Simulation summary

cubic NiAl [Pm-3m], rhodium diffusion via vacancies, on Al's site, paired with a vacancy of Al by RPBE on r2SCAN geometries (remark: the same calculation in r2SCAN missed its lab check; a lower, disordered structure isn't counted; an upper bound) -> activation energy for diffusion with a frozen-in vacancy concentration 1.66 eV
free pair of neutral calcium and mercury atoms, lowest electronic state found by scalar-relativistic r2SCAN -> highest occupied one-electron energy level at an internuclear separation of 1.3 Å -3.52 eV, highest occupied one-electron energy level at an internuclear separation of 1.4 Å -3.34 eV, highest occupied one-electron energy level at an internuclear separation of 1.5 Å -3.16 eV, highest occupied one-electron energy level at an internuclear separation of 1.6 Å -2.98 eV, highest occupied one-electron energy level at an internuclear separation of 1.8 Å -3.41 eV, highest occupied one-electron energy level at an internuclear separation of 2 Å -3.18 eV
O at the Σ9 (221)[1-10] symmetric tilt grain boundary in bcc Mo, interstitial, 1.12 solute atoms per nm² by LAK + Landauer transport (remark: the same calculation in r2SCAN missed its lab check on pure metals' clean boundaries; may not be converged) -> additional specific resistance due to the solute 0.018 fΩ m², area-normalized resistance 0.962 fΩ m², mean reflection coefficient for electrons 52.6 %, area-normalised Landauer conductance, G/A 0.5462 ×10¹⁵ S/m²
one F atom replacing one O atom in amorphous Ga-Zn oxide (Ga:Zn atomic ratio 1:5), at an O site originally bonded to Ga at 1.82 Å, Ga at 1.84 Å, Zn at 1.98 Å by HISS (remark: a learned potential made the glass; not checked against measurements; one site in one model; the ion has left its site, so it's more like an interstitial near a neutral vacancy) -> charge-state transition level (+/-) under the CBM 0.10 eV
amorphous InGaZnO4 with 6.9 OH groups/nm², reacted ZrCp(NMe2)3 (turned into C11H24N3Zr (with H from the slab, on Ga and O)), coverage 0.86 per nm² by r2SCAN on r2SCAN+rVV10 geometries (remark: one small patch, and a learned potential made the glass; the surface is metastable, as it has a lower form; other products may be lower) -> vacuum-level shift upon adsorption (vs. the adsorbate-free surface) -1.19 eV
otherwise hydrogen-terminated Si(111) surface, band of the wag of PH2 bonded to Si (one mode per cell) at the reacting site after the step PH3(g) → PH2* + H* (at two neighbouring top atoms (bare Si and bare Si)), 1.2 nm² cell by r2SCAN+rVV10 (remark: the product may have lower forms) -> harmonic frequency ω 633 cm⁻¹, harmonic band position after H → D exchange 490 cm⁻¹
rutile TiO2, (111) film strained 25% of the way to the lattice of WO2, space group C2/c, the ideal rutile cell's axes a ≤ b, single domain at 0 K and fixed strain by r2SCAN+rVV10 with PBEsol's Born charges and ε∞ (remark: this method missed its lab check; undoped rutile TiO2 comes out much too soft) -> relative permittivity normal to the film between −1 and +1 MV/cm 212, induced polarization along the film normal at E = 1 MV/cm 18.69 μC cm⁻², energy stored per unit volume at a through-thickness field of 1 MV/cm 8.90 J/cm³
hydroxylated m-HfO2(-111) with terminal and bridging OH coverages of 2.3 and 2.3 nm⁻², N atom (bonded to 2 H and C, and to Hf of the surface) of intact adsorbed (3-aminopropyl)triethoxysilane, coverage 0.76 per nm² by r2SCAN ΔSCF on r2SCAN+rVV10 geometries (remark: not checked against measurements; partly dissociated, with a bond stretched by over 18%; a bond of the surface opens) -> core-level N 1s binding-energy shift (relative to N bonded to 2 H and C in gaseous APTES) 0.40 eV, initial-state part of the N 1s shift (relative to N bonded to 2 H and C in gaseous APTES) 1.97 eV, final-state (screening) part of the N 1s shift (relative to N bonded to 2 H and C in gaseous APTES) -1.57 eV
α-cristobalite SiO2(101) with 4.9 single silanols per nm², C atom (in a molecule with no bond to the surface; bonded to 3 H and C; C-C 1.52 Å) of intact adsorbed Hf(NEtMe)4, coverage 0.61 per nm² by r2SCAN ΔSCF on r2SCAN+rVV10 geometries (remark: its lab check passed, but had no case like this; at best metastable, as a reacted form is lower) -> C 1s binding energy (referenced to the vacuum level of the adsorbate-free surface, calibrated to one measured line) 290.44 eV
Ge-substituted rutile TiO2 (1 Ge_Ti per 8-f.u. cell), (110) film clamped to the lattice of SnO2, space group P1, the ideal rutile cell's axes a ≤ b by LDA (remark: not checked against measurements; for one orientation of the dopants; the cell is polar, so this may be a frozen ferroelectric's response; undoped rutile TiO2 comes out much too soft; includes local shifts around the defects) -> ionic polarisation (point-charge model, formal valences) 27.8 μC cm⁻²
tetragonal Hf2Si [I4/mcm], silicon vacancy defect (VSi) by RPBE + transition-state theory with r2SCAN vibrations (remark: the same calculation in r2SCAN missed its lab check on diffusion in compounds; a lower path may exist) -> log10 of the defect diffusivity in the basal plane in cm²/s at 300 °C -51.0
Cl on S's site beside Cl on S's site in the same plane in free-standing monolayer 2H-WS2 by r2SCAN+rVV10 (remark: such values missed their lab check) -> charge-state transition level (2+/+) referenced to the VBM 0.20 eV, charge-state transition level (2+/+) under the CBM 1.78 eV, (+2/+1) charge transition level relative to the vacuum level -5.76 eV, charge-state transition level (+/0) referenced to the VBM 1.14 eV, charge-state transition level (+/0) under the CBM 0.83 eV, (+1/0) charge transition level relative to the vacuum level -4.81 eV
sphalerite-structure AlN:(Ca,Hf) with 8.33 at.% Ca and 8.33 at.% Hf relative to all cations, stress-free, one quasi-random Al40Ca4Hf4N48 cell by r2SCAN+rVV10 (remark: not checked against measurements) -> energy above the wurtzite phase 61.7 meV per formula unit
bare AlN(10-10), surface Al atom (bonded to 3 N, and to N of the adsorbate; 0.1 Å below the adsorbate-free surface's top heavy atom) beside intact adsorbed N2, coverage 1.08 per nm² by r2SCAN on r2SCAN+rVV10 geometries -> ground-state partial charge on Al from Bader analysis 2.40 e, Bader charge on core-ionised Al, counting the hole's positive charge 2.68 e
bare (110) face of RuAl, O atom (in CHO2; bonded to C, and to Al and Ru of the surface) of reacted HCOOH (split into CHO2 (on Al and Ru) and H (on Ru)), coverage 1.00 per nm² by RPBE ΔSCF on r2SCAN+rVV10 geometries (remark: not checked against measurements; other products may be lower) -> BE(O 1s) + Φ(adsorbate-free surface) − BE(O 1s, O bonded to C in HCOOH gas) -2.91 eV
V_O near the a-SiO2/a-InGaZnO4 interface, 3.3 Å into the amorphous InGaZnO4 from interface 1 by r2SCAN (remark: one site in one model; a metastable level in HSE06; the glass itself may hold the carrier; includes a wider rearrangement of the stack; the same calculation in HSE06 missed its lab check) -> (+1/0) charge transition level above the VBM of amorphous InGaZnO4 1.15 eV
gas-phase ion-pair formation e⁻ + BCl3(NCMe) → BCl2(NCMe)⁺ + Cl⁻ + e⁻, NCMe: acetonitrile by ωB97M-V//ωB97X-D3(BJ) (remark: not checked against measurements) -> thermochemical threshold at 0 K 6.41 eV
complex of a regular Si–Si bond and added H close to the Si(001)–SiO2 interface (structural model 2), 1.9 Å into the Si from interface 1 by HSE06 (remark: one site in one model; not checked against measurements) -> energy required to remove the H atom to a free neutral atom at fixed defect charge +1 3.46 eV, BE relative to gas-phase atomic H (EF − EV = 0 in Si, positive = favorable binding) 2.13 eV, energy gained on binding a free hydrogen atom when the Fermi level lies at silicon mid-gap 1.56 eV, Eb vs. free H atom (EF = EC of Si, positive if bound) 1.62 eV
dissociation of adsorbed Ni(CO)4 into adsorbed Ni(CO)3 and CO on Ni/Si-terminated NiSi(010) (lattice parameters b < a < c) by optB88-vdW//rev-vdW-DF2 (remark: this method puts whole depositions too far uphill) -> reaction energy with each species adsorbed separately -0.82 eV
free pair of neutral palladium and bismuth atoms, lowest electronic state found, relative to the separate atoms by scalar-relativistic CCSD(T) (remark: not checked against measurements) -> interaction energy at a separation of 0.8 Å 831.5 eV, interaction energy at a separation of 0.9 Å 514.2 eV, interaction energy at a separation of 1 Å 327.0 eV, interaction energy at a separation of 1.1 Å 212.4 eV
zincblende GaN with 45.8% Sc cation substitution, stress-free, one quasi-random Ga26Sc22N48 cell by r2SCAN+rVV10 -> average Bader charge per Ga atom 1.61 e, average Bader charge per Sc atom 1.87 e, average Bader charge per N atom -1.73 e
β-Ga2O3 [C2/m], oxygen vacancy defect next to magnesium substituting for gallium (VO–MgGa), charge 0, spin 1/2, on the O site with 3 Ga at a mean 1.91 Å and the Ga site with 6 O at a mean 2.00 Å, about C1 symmetry, nucleus: Ga with 5 O at 1.91 to 1.98 Å, 3.52 Å from the atom with the most spin by DD-PBE0 on HSE06 geometries (remark: this charge is never the stable one) -> ⁶⁹Ga quadrupolar coupling constant CQ 30.9 MHz, atomic spin population (Voronoi partitioning) 0.068 electrons
clean Cu(111), C atom (in CH3; bonded to 3 H, and to 3 Cu of the surface) of reacted (3-dimethylaminopropyl)dimethylindium (split into C6H15InN (on Cu) and CH3 (on Cu)), coverage 1.14 per nm² by PBEsol ΔSCF on r2SCAN+rVV10 geometries (remark: not checked against measurements; other products may be lower) -> core-level C 1s binding-energy shift (relative to C bonded to 3 H and In in gaseous InMe2(dmp), after adding the adsorbate-free surface's work function) -0.09 eV
free pair of neutral iron and gallium atoms, lowest electronic state found, relative to the separate atoms by scalar-relativistic ωB97M-V (remark: not checked against measurements) -> interaction energy at a separation of 0.25 Å 8515.4 eV, interaction energy at a separation of 0.3 Å 5525.3 eV, interaction energy at a separation of 0.35 Å 3796.1 eV, interaction energy at a separation of 0.4 Å 2591.4 eV, interaction energy at a separation of 0.45 Å 1780.1 eV, interaction energy at a separation of 0.5 Å 1256.1 eV
reaction Al(CH3CH(CH2)CH3)2* + ScCp2Cl* → Al(CH3CH(CH2)CH3)2Cl* + ScCp2* on Al/Sc-terminated Al3Sc(111) by rev-vdW-DF2 (remark: this method missed its lab check) -> E_act vs. separately adsorbed reactants 0.51 eV
CCHCHCHCHC adsorbed on Si-terminated Mo5Si3(110) by optB88-vdW//rev-vdW-DF2 (remark: the same calculation in rev-vdW-DF2 missed its lab check) -> reaction energy of formation from gaseous CH4 and gaseous H2 6.63 eV
clean Ir(111), surface Ir atom (bonded to 9 Ir, and to C of the adsorbate; 0.1 Å above the adsorbate-free surface's top heavy atom; one of 3 alike) beside intact adsorbed CF, coverage 0.98 per nm² by r2SCAN ΔSCF on r2SCAN+rVV10 geometries (remark: its lab check passed, but had no case like this) -> Fermi-referenced Ir 4f7/2 XPS binding energy calibrated to a single measured peak 60.55 eV, Ir 4f7/2 CLS relative to the substrate component -0.26 eV, Ir 4f7/2 initial-state shift vs. the substrate line -0.35 eV, Ir 4f7/2 core-level shift from the substrate line (final-state part only) 0.09 eV
polar orthorhombic (Pca21) Hf0.5Zr0.5O2 with Ga on 6.25% of the cation sites and compensating vacancies on 1.56% of the O sites, (111) film at -1% biaxial strain, one quasi-random Hf15Zr15Ga2O63 cell, uniform polarization reversal with the polar and spacer layers swapping roles by PBEsol (remark: the same calculation in r2SCAN+rVV10 missed its lab check; real films switch at far lower fields) -> forward-switching intrinsic Ec, from the steepest gradient of the energy–polarization path 6.2 MV/cm, homogeneous-switching coercive field from the path's steepest slope, backward 5.8 MV/cm
bare α-Al2O3(0001), I atom (bonded to Si) of intact adsorbed SiH2I2, coverage 0.73 per nm² by r2SCAN ΔSCF on r2SCAN+rVV10 geometries (remark: not checked against measurements; at best metastable, as a reacted form is lower) -> I 3d5/2 binding energy minus that of I bonded to Si in gaseous SiH2I2 -1.36 eV, ΔBE_initial(I 3d5/2) vs. I bonded to Si in SiH2I2(g) -0.33 eV, electronic relaxation part of the iodine 3d5/2 XPS shift, referenced to I attached to Si in SiH2I2 vapour -1.03 eV
cubic Ge [Fd-3m], interstitial germanium atom at a 90° Shockley partial dislocation, Burgers vector 1/6⟨112⟩, line along ⟨110⟩, glide plane (111), core structure: glide set, with the double-period reconstruction, one defect per 16.1 Å of line by r2SCAN (remark: this method missed its lab check in Si) -> Eb to the dislocation (Eb > 0 attractive), EF − E_VBM = 0.02 eV 1.89 eV, Eb to the dislocation (Eb > 0 attractive), EF − E_VBM = 0.24 eV 2.21 eV
one HF molecule on free-standing monolayer h-BN with a triangular nine-atom hole (six B and three N) whose 9 rim atoms each carry one H by r2SCAN+rVV10 (remark: r2SCAN+rVV10 missed its lab check on the few such cases measured) -> adsorption energy (in its physisorption well on the way in, negative if bound) -0.550 eV, energy in the potential well inside the pore with respect to the isolated gas species -0.55 eV, adsorption energy (in its physisorption well on the way out, negative if bound) -0.450 eV
extra Al atom in OSG (SiCOH) in which one quarter of the bridges are CH2, charge +1, mean over cells by DD-PBE0 on r2SCAN geometries (remark: not checked against measurements; the glass is a bond-switching model; an electronic state is unsure) -> ΔE‡ for 10 Å migration from the lowest-energy site 3.69 eV